{"formula": "Al(CH3)2Cl on mono-Cl-terminated Ge(100)-2×1 (one Cl per dimer atom)", "case": "intact molecule, surface coverage 0.78 nm^-2", "xc": "HSE06-D3//r2SCAN+rVV10", "remark": "not checked against measurements; counts from the monomer, though the vapour can be largely dimers; at best metastable, as a reacted form is lower in r2SCAN+rVV10", "E_ads (negative for stable adsorption) [eV]": -0.69}
{"formula": "N₂H₄ on Ru(0001) with every fcc hollow filled by H", "case": "intact molecule, surface coverage 0.99 nm^-2", "xc": "r2SCAN+rVV10", "remark": "not checked against measurements", "E_ads (negative for stable adsorption) [eV]": -0.69}
{"formula": "Ta(NtBu)(NEt2)3 adsorbed on hydroxylated monoclinic HfO2(-111), with 2.3 terminal OH and 2.3 bridging OH per nm²", "case": "intact molecule, surface coverage 0.57 nm^-2", "xc": "HSE06-D3//r2SCAN+rVV10", "remark": "not checked against measurements; at best metastable, as a reacted form is lower in r2SCAN+rVV10", "E_ads (negative for stable adsorption) [eV]": -1.81}
{"formula": "atomic Cl adsorbed on α-cristobalite SiO2(101) with 4.9 NH2 per nm²", "case": "0.61 adsorbates per nm²", "xc": "rev-vdW-DF2//r2SCAN+rVV10", "remark": "not checked against measurements; the surface is metastable, as it has a lower form", "E_ads (negative for stable adsorption) [eV]": -0.99, "adsorption energy referenced to half a gas-phase Cl₂ molecule [eV]": 0.43}
{"formula": "RuCp2 adsorbed on amorphous Si3N4 with 4.3 NH2 and 4.3 NH per nm²", "case": "intact molecule, surface coverage 0.86 nm^-2", "xc": "RPA+rSE@PBEsol//r2SCAN+rVV10", "remark": "not checked against measurements; one small patch, and a learned potential made the glass; the surface is metastable, as it has a lower form", "E_ads (negative for stable adsorption) [eV]": -0.71}
{"formula": "SiCl₄ adsorbed on Si₀.₅Ge₀.₅(100) terminated by OH at every dimer Si and H at every dimer Ge, on alternating sides of the row", "case": "intact molecule, surface coverage 0.82 nm^-2", "xc": "RPBE-D3//r2SCAN+rVV10", "remark": "not checked against measurements; one random arrangement of the alloy", "E_ads (negative for stable adsorption) [eV]": -0.37}
{"formula": "Ti(N(CH3)2)4 adsorbed on Al-terminated Al3Ti(110)", "xc": "rev-vdW-DF2", "remark": "this method missed its lab check", "adsorption energy (negative values indicate binding) [eV]": -1.54, "formation energy ΔE_f with respect to solid titanium and gaseous CH₄, NH₃ and H₂ [eV]": 4.26}
{"formula": "distorted cubic TaN(100), bare, with adsorbed H₂", "case": "intact molecule, surface coverage 0.65 nm^-2", "xc": "r2SCAN+rVV10 in VASP", "remark": "this method missed its lab check; the thin slab distorts; the surface is metastable, as it has a lower form", "E_ads (negative for stable adsorption) [eV]": -0.17}
{"formula": "Mo(PhEt)2 adsorbed on Mo(110) precovered with 9.1 NH per nm²", "case": "1.75 nm² cell, PhEt: ethylbenzene", "xc": "optB88-vdW//rev-vdW-DF2", "remark": "the same calculation in rev-vdW-DF2 missed its lab check on clean surfaces; the program warned about an electronic state", "adsorption energy (negative values indicate binding) [eV]": -1.09}
{"formula": "acetylacetone (enol) adsorbed on Si(100)-(2×1), with one OH and one H on each dimer, and every OH on the same side of the row", "case": "intact molecule, surface coverage 0.85 nm^-2", "xc": "ωB97M-V//r2SCAN+rVV10", "remark": "not checked against measurements; at best metastable, as a reacted form is lower in r2SCAN+rVV10", "E_ads (negative for stable adsorption) [eV]": -0.72}
{"formula": "HfCl₄ on the clean rutile TiO₂(110) surface", "case": "intact molecule, surface coverage 0.87 nm^-2", "xc": "RPA@PBEsol//r2SCAN+rVV10", "remark": "not checked against measurements; depends on the slab's thickness; at best metastable, as a reacted form is lower in r2SCAN+rVV10", "E_ads (negative for stable adsorption) [eV]": -1.95}
{"formula": "Si-terminated hexagonal MoSi₂(101̄1) with adsorbed MoOI₄", "xc": "RPBE//rev-vdW-DF2", "remark": "the same calculation in rev-vdW-DF2 missed its lab check", "adsorption energy (negative values indicate binding) [eV]": -1.82, "formation energy ΔE_f with respect to solid molybdenum and gaseous HI, H₂O and H₂ [eV]": -2.72}
{"formula": "NiCp(NO) adsorbed on Ni(111)", "xc": "RPBE//rev-vdW-DF2", "remark": "the same calculation in rev-vdW-DF2 missed its lab check", "adsorption energy (negative values indicate binding) [eV]": -0.56, "energy of formation from Ni(s), CH₄(g), NH₃(g), H₂O(g) and H₂(g) [eV]": 9.04}
{"formula": "CH₂NH on Ni-terminated delta-Ni₂Si(100) (axes b < a < c)", "xc": "RPBE//rev-vdW-DF2", "remark": "the same calculation in rev-vdW-DF2 missed its lab check", "adsorption energy (negative values indicate binding) [eV]": -0.81, "ΔE_f (vs. CH₄(g), NH₃(g), H₂(g)) [eV]": 1.65}
{"formula": "NH₂ on the bare rhodium (111) surface", "case": "intact molecule, surface coverage 1.01 nm^-2", "xc": "rev-vdW-DF2", "remark": "the same calculation in r2SCAN+rVV10 missed its lab check", "E_ads (negative for stable adsorption) [eV]": -3.08}
{"formula": "adsorption system of BCl₃ on hydroxylated In₂O₃(111) (bixbyite), 3.4 bridging OH nm^-2", "case": "intact molecule, surface coverage 0.56 nm^-2", "xc": "HSE06-D3//r2SCAN+rVV10", "remark": "not checked against measurements", "E_ads (negative for stable adsorption) [eV]": -2.60}
{"formula": "SiH2(NHtBu)2 adsorbed on hydroxylated α-Al2O3(0001), with 15.3 bridging OH per nm²", "case": "intact molecule, surface coverage 0.73 nm^-2", "xc": "rev-vdW-DF2//r2SCAN+rVV10", "remark": "not checked against measurements", "E_ads (negative for stable adsorption) [eV]": -0.91}
{"formula": "CF3 adsorbed on hydroxylated monoclinic ZrO2(-111), with 4.5 bridging OH per nm²", "case": "coverage 0.75 per nm², intact", "xc": "rev-vdW-DF2//r2SCAN+rVV10", "remark": "not checked against measurements; the gap nearly closes, so it's sensitive to the cell and method; a bond of the surface opens", "E_ads (negative for stable adsorption) [eV]": -1.14}
{"formula": "1,2,4-triazole adsorbed on bare Cu(111)", "case": "coverage 1.14 per nm², intact", "xc": "r2SCAN+rVV10", "remark": "this method missed its lab check", "E_ads (negative for stable adsorption) [eV]": -0.95}
{"formula": "SiCl₄ on GaN(101̄0) capped by one F per surface Ga and one H per surface N", "case": "intact molecule, surface coverage 1.01 nm^-2", "xc": "ωB97M-V//r2SCAN+rVV10", "remark": "not checked against measurements; at best metastable, as a reacted form is lower in r2SCAN+rVV10", "E_ads (negative for stable adsorption) [eV]": -0.54}
{"formula": "BCl3 adsorbed on bare Ir(111)", "case": "coverage 0.98 per nm², intact", "xc": "rev-vdW-DF2", "remark": "the same calculation in r2SCAN+rVV10 missed its lab check; at best metastable, as a reacted form is lower in r2SCAN+rVV10", "E_ads (negative for stable adsorption) [eV]": -1.12}
{"formula": "CH₄ adsorbed on an isolated graphene sheet", "case": "intact molecule, surface coverage 0.77 nm^-2", "xc": "r2SCAN+rVV10", "E_ads (negative for stable adsorption) [eV]": -0.13}
{"formula": "Cl adatom on clean Ta(110)", "case": "0.81 adsorbates per nm²", "xc": "RPA@PBEsol//r2SCAN+rVV10", "remark": "not checked against measurements", "E_ads (negative for stable adsorption) [eV]": -4.39}
{"formula": "H2O2 adsorbed on 4H-SiC(0001), with one H on each top Si atom", "case": "coverage 1.02 per nm², intact", "xc": "rev-vdW-DF2//r2SCAN+rVV10", "remark": "not checked against measurements; at best metastable, as a reacted form is lower in r2SCAN+rVV10", "E_ads (negative for stable adsorption) [eV]": -0.15}
{"formula": "Al(CH₃)₃ on Al/Rh-terminated RhAl(110)", "xc": "optB88-vdW//rev-vdW-DF2", "remark": "the same calculation in rev-vdW-DF2 missed its lab check", "adsorption energy (negative values indicate binding) [eV]": -1.43, "energy of formation from Al(s), CH₄(g) and H₂(g) [eV]": 0.40}
{"formula": "adsorbed O₂ on W(110)", "xc": "r2SCAN+rVV10//rev-vdW-DF2", "remark": "the same calculation in rev-vdW-DF2 missed its lab check; some starts fell apart, so it may be short-lived", "adsorption energy (negative values indicate binding) [eV]": -1.41, "reaction energy of formation from gaseous H₂O and gaseous H₂ [eV]": 3.56}
{"formula": "SiCl4 adsorbed on Ni/Si-terminated NiSi(111) precovered with 2.6 Si per nm²", "case": "1.16 nm² cell", "xc": "rev-vdW-DF2", "remark": "this method missed its lab check on clean surfaces", "adsorption energy (negative values indicate binding) [eV]": -0.42, "adsorption energy penalty vs. the clean surface (positive = weaker binding) [eV]": -0.01}
{"formula": "Al(C₂H₅)₂(acac) on Al/Ni-terminated NiAl(110)", "case": "acac: acetylacetonate", "xc": "r2SCAN+rVV10//rev-vdW-DF2", "remark": "the same calculation in rev-vdW-DF2 missed its lab check", "adsorption energy (negative values indicate binding) [eV]": -1.34, "formation energy ΔE_f with respect to solid aluminum and gaseous CH₄, H₂O and H₂ [eV]": 5.80}
{"formula": "adsorbed SiCl₄ on clean GaSb(110)", "case": "intact molecule, surface coverage 0.63 nm^-2", "xc": "rev-vdW-DF2//r2SCAN+rVV10", "remark": "the same calculation in r2SCAN+rVV10 missed its lab check", "E_ads (negative for stable adsorption) [eV]": -0.36}
{"formula": "ZnEt2 adsorbed on hydroxylated hexagonal La2O3(0001), with 10.0 OH per nm²", "case": "intact molecule, surface coverage 0.83 nm^-2", "xc": "r2SCAN+rVV10", "remark": "not checked against measurements; one of several forms of this termination; the surface is metastable, as it has a lower form", "E_ads (negative for stable adsorption) [eV]": -1.28}
{"formula": "MgCp2 adsorbed on bare β-Ga2O3(010)", "case": "intact molecule, surface coverage 0.73 nm^-2", "xc": "RPBE-D3//r2SCAN+rVV10", "remark": "not checked against measurements; partly dissociated, with a bond stretched by over 18%; the surface is metastable, as it has a lower form", "E_ads (negative for stable adsorption) [eV]": -2.92}
{"formula": "adsorbed CO on clean AlN(101̄0)", "case": "intact molecule, surface coverage 1.08 nm^-2", "xc": "r2SCAN+rVV10", "remark": "not checked against measurements", "E_ads (negative for stable adsorption) [eV]": -0.91}